DFT results

DFT-r2SCAN predicts that KNi₅SiAs₂ (P4/mmm) has a shear modulus μ of 39.3 GPa and an elastic modulus of 100 GPa.